Tl3AlGa2Se4Te2 in No. 8 by PBEsol0 (remark: doubtful: it includes the strain energy of another functional's geometry) => E_mix (ref. Tl3Ga3Se4Te2 and Tl3Al3Se4Te2, both Cm) 3.145 meV atom⁻¹